Computed values

| formula | space group | case | theory | remark | result |
|---|---|---|---|---|---|
| Rh5B4 | P63/mmc | r2SCAN structure | r2SCAN meta-GGA | - | ballistic-limit conductance per cross-sectional area, current crossing the (0001) plane 0.478 ×10¹⁵ S/m²; ballistic-limit conductance per cross-sectional area, current crossing the (10-10) plane 0.453 ×10¹⁵ S/m²; ballistic-limit conductance per cross-sectional area, current crossing the (11-20) plane 0.460 ×10¹⁵ S/m²; ballistic-limit conductance per cross-sectional area, current crossing the (10-11) plane 0.456 ×10¹⁵ S/m² |
| Si-N bond breaking by H2O (aqueous, Si3N4 cluster model Si(NHSiH3)(NH2)2-NHSiH3) | - | associative mechanism, in pure water, 3 extra water molecules treated explicitly | ωB97M-V/SMD//B3LYP-D4 | this method missed its lab check; the change with temperature is unreliable; ωB97M-V's Si-N barriers are far below those from measured etch rates | overall free-energy barrier ΔG‡ (80 °C, largest climb from the reactants or any earlier minimum) 90.9 kJ mol⁻¹; log10 of the per-bond transition state theory rate in s⁻¹ at 80 °C in pure H2O -0.6; overall free-energy barrier ΔG‡ (160 °C, largest climb from the reactants or any earlier minimum) 104.8 kJ mol⁻¹; log10 of the per-bond transition state theory rate in s⁻¹ at 160 °C in pure H2O 0.3 |
| MoOBr4/t-MoSi2(112) (Si-terminated) | - | - | detailed balance with unit sticking on optB88-vdW//rev-vdW-DF2 | the same calculation in rev-vdW-DF2 missed its lab check on binding energies; the surface itself rearranges; some starts fell apart, so it may be short-lived | log10 of the desorption rate constant in s⁻¹ at 200 °C -19.5; log10 of the desorption rate constant in s⁻¹ at 300 °C -13.0; log10 of the desorption rate constant in s⁻¹ at 400 °C -8.5 |
| wurtzite InN | P63mc | As on In's site | r2SCAN meta-GGA | - | minimum As–N interatomic distance in charge state +2 1.86 angstrom; Δr(As) from the lattice site, q = +2 0.01 angstrom |
| α-cristobalite SiO2(101) with single silanols (one OH per surface Si) at 4.9 per nm² | - | reaction O-H* + HfCp(NMe2)3 → O-Hf(NMe2)3* + CpH (first ligand exchange), A = 1.63 nm² per surface cell | r²SCAN+rVV10 | - | d(H–C) at the TS (bond formed) 1.38 angstrom; d(Hf–O) at the TS (bond formed) 2.22 angstrom; TS bond length of the O–H bond that is cleaved 1.28 angstrom; length of the shortest of 5 scissile Hf–C bonds in the TS geometry 2.63 angstrom; TS bond length r(Hf–C), longest of 5 bonds broken in the reaction 3.58 angstrom; lower bound on ν‡ (imaginary mode, absolute value) 975 cm-1 |
| GaF3(01-12) (5-fold-coordinated site) | - | reaction Ga* + 3 F* + PMe3(g) → Ga vacancy + GaF3(PMe3)(g) at a top Ga atom (originally bonded to 5 F), surface area of 2.01 nm² per cell | rev-vdW-DF2//r²SCAN+rVV10 | not checked against measurements | energy change of the overall reaction per etched atom 2.09 eV |
| an isolated pair of neutral Al and Ge atoms | - | lowest electronic state found, spin-unrestricted | scalar-relativistic r²SCAN | - | ⟨S^2⟩ at 1.1 Å separation 0.76; ⟨S^2⟩ at 1.2 Å separation 0.76; ⟨S^2⟩ at 1.3 Å separation 0.77; ⟨S^2⟩ at 1.4 Å separation 0.77; ⟨S^2⟩ at 1.5 Å separation 0.77; ⟨S^2⟩ at 1.6 Å separation 0.78 |
| amorphous InGaZnO4 generated with a cooling rate of 270 K/ps | - | Ga atom (bonded to 4 O; 3.82 Å from the defect) at interstitial H (charge +1; as a hydroxyl; nearest metals Ga at 2.5 Å, Zn at 2.5 Å, Ga at 2.7 Å, Ga at 3.4 Å and In at 3.4 Å) | LAK on r²SCAN geometries | such values missed their lab check; a learned potential made the glass | C_Q (e²qQ/h) of ⁷¹Ga -23.9 MHz |
| gas-phase reaction AuMe(N2) → AuMe + N2 | - | - | a collision-limit estimate on CCSD(T)//PBE0-D3(BJ) | not checked against measurements | upper limit of log10 k∞ (k∞ in s⁻¹) at 200 °C 11.6; upper limit of log10 k∞ (k∞ in s⁻¹) at 300 °C 12.5; upper limit of log10 k∞ (k∞ in s⁻¹) at 400 °C 13.1 |
| TiAl3 | I4/mmm | point defect Ni_Al, lowest-energy inequivalent site | optB86b-vdW on r²SCAN geometries | not checked against measurements | Ni impurity formation energy, referenced to bulk Ni and bulk Al 0.46 eV |
| NiSi | Pnma | interstitial sulfur (S_i) diffusion, between jumps S replaces a lattice Ni and forces it out, taken at the rate-limiting saddle for 3D migration, where S adjoins 3 Ni and 3 Si and host Ni lies off the regular sites | r2SCAN meta-GGA | - | S Bader charge -1.38 e; S Bader volume 16.0 Å³ |
| GaN | P63mc | Se on N's site at the prismatic stacking fault on (11-20), with a shift of 1/2[1-101], charge +1 | r2SCAN meta-GGA | not checked against measurements | ΔE_seg (site adjacent to the fault plane, nearest position, negative = segregation favored) -0.474 eV |
| vacant O site with F introduced at the defect near the boundary between Al2O3 and (001)-oriented Si | - | 0.2 Å into the amorphous Al2O3 from interface 1, the upper (001) face of Si against Al2O3 | HSE06 hybrid DFT | one site in one model | integrated spin density in charge state +1 0.00 μ_B; length of the shortest bond formed by the F atom, with Si, charge state +1 1.748 angstrom; atomic charge of F in the intrinsic atomic orbital basis, charge state +1 -0.48 e |
| perovskite-phase NaTaO3 | - | epitaxial (001) film, +1% in-plane biaxial strain, P21/m symmetry | HSE06 on r²SCAN+rVV10 geometries | not checked against measurements | calculated E_gap 4.10 eV |
| CoSi2 | Fm-3m | free-standing 3.99 nm thick (111) film, 39 atomic layers thick, terminated on each side by Si 0.77 Å above the next Co plane before relaxation, current in the [1-21] direction at 300 K | r2SCAN meta-GGA | not checked against measurements | width-normalized ballistic conductance 38.8 G₀/nm; ballistic conductance per unit cross-sectional area 0.754 ×10¹⁵ S/m²; conductance per unit cross section relative to bulk in the ballistic limit 0.929; conductivity relative to bulk at the same constant relaxation time 0.782 |
| Mo(110) slab with a p(2×1) array of O adatoms in threefold-coordinated hollows (½ monolayer) | - | surface Mo atom (bonded to O and 10 Mo, and to C of the adsorbate; 1.1 Å below the adsorbate-free surface's top heavy atom) beside intact adsorbed benzaldehyde, adsorbed at an areal density of 0.89/nm² | RPBE ΔSCF on r²SCAN+rVV10 geometries | its lab check passed, but had no case like this | Mo 3d5/2 core-electron binding energy (CEBE) from E_F on a scale anchored to one measured line 227.83 eV; ΔBE(Mo 3d5/2) vs. the substrate peak -0.07 eV |
| amorphous In2O3 | - | O atom (bonded to 4 In; 3.48 Å from the defect) at interstitial H (charge +1; as a hydroxyl; nearest metals In at 2.5 Å, In at 2.6 Å, In at 2.7 Å, In at 2.7 Å and In at 2.7 Å) | r2SCAN meta-GGA | not checked against measurements; a learned potential made the glass; without the cell's charged background, about 0.2 eV higher per unit of positive charge; with the core hole its sign may differ | initial-state oxygen 1s core-electron binding energy minus its mean value in the film without defects 0.63 eV; initial-state contribution to the O 1s binding energy shift, referenced to the same atom with no defect present 0.23 eV |
| TiN(111):NH (one NH in each N site of the next layer to grow) | - | H2 adsorbed, A = 0.93 nm² per cell | r²SCAN+rVV10 | not checked against measurements | adsorption energy for molecular (undissociated) adsorption, negative if favorable -0.06 eV |
| gas-phase reaction SiMe3Cl + NH3 → SiMe2Cl(NH2) + CH4 | - | - | PBE0-D3(BJ) | not checked against measurements; the barrier from the reactants' complex may be much higher | enthalpy of activation at 298 K (one step, relative to separated reactants) 212.5 kJ mol⁻¹; S(TS) − ΣS(separated reactants) at 298 K and 1 bar, one step -145 J/(mol K) |
| AlN | - | B_Al-V_Al associate, charge 0, spin 3/2, about C1 symmetry, nucleus: N with 3 Al at 1.86 to 1.88 Å, 3.76 Å from the atom with the most spin | r²SCAN on HSE06 geometries | in a test radical the isotropic part was over 25% off the all-electron value | ¹⁴N isotropic hyperfine coupling constant 15.8 MHz; axial part b of the ¹⁴N hyperfine interaction (A∥ = a_iso + 2b) 10.2 MHz |
| neutral Ti atom interacting with a neutral Kr atom in vacuum | - | lowest electronic state found, unrestricted calculation | scalar-relativistic r²SCAN | - | 2M_S at R = 2.6 Å 4; 2M_S at R = 2.8 Å 4; 2M_S at R = 3 Å 4 |
| ZnO | P63mc | Sb on O's site at the I1 stacking fault on (0001), charge state -1 | PBEsol on r²SCAN geometries | not checked against measurements | dopant segregation energy at the site closest to the fault plane, taken from the side of the polar fault with the lower dopant energy, negative values meaning segregation is favored -0.043 eV; dopant segregation energy at the most favorable site near the fault, taken from the side of the polar fault with the lower dopant energy, negative values meaning segregation is favored -0.063 eV |
| bare Al(111) | - | reaction SiMe3* → SiMe2* + Me* (further dissociation; following SiMe3(NMe2) → SiMe3* + NMe2*; the grafted Si is bonded to one Al of the surface), 1.10 nm² cell | RPBE//r²SCAN+rVV10 | not checked against measurements | activation barrier from the start of the path 1.31 eV; reverse activation energy 1.03 eV |
| fluorine adatom on fluorine-precovered rhodium (111) (13.9 × 10¹⁴ preadsorbed atoms/cm²) | - | in-plane cell area 1.01 nm² | r²SCAN+rVV10//rev-vdW-DF2 | the same calculation in rev-vdW-DF2 missed its lab check on clean surfaces; the slab's lower magnetic state isn't used | E_ad (negative = bound) -2.08 eV; adsorption energy difference from the bare surface (positive if weaker) 1.67 eV |